First-principles data

Compound	Symmetry	System	Method	Remark	Directionally averaged hole effective mass (harmonic mean) [m₀]
ceria (CeO2)	Fm-3m	-1% uniaxial strain along [111]	GGA-PBEsol	doubtful	1.342
HfSiC2	P3m1	+3% uniaxial strain along [1-100], other dimensions held	rSCAN	doubtful	2.203